DFT-r2SCAN gives a Ga atom (neighbours O at 1.79, 1.85, 1.85 and 1.91 Å; nearest metal Ga at 3.13 Å; 4.39 Å from the defect) at an O vacancy (charge +1; the missing O was bonded to 1 In and 2 Ga; nearest metals Ga at 1.7 Å, In at 1.8 Å, Ga at 2.5 Å, Zn at 3.4 Å and In at 3.4 Å) in a-InGaZnO4 (low density, 5.53 g/cc) (remark: a learned potential made the glass; this form is never the stable one in HSE06) a s-projected atomic spin population (PAW sphere) of 0.003 electrons, a spin-up minus spin-down p occupancy of the atom's PAW sphere of 0.003 electrons and a d-orbital spin population in the atom's PAW sphere of 0.002 electrons.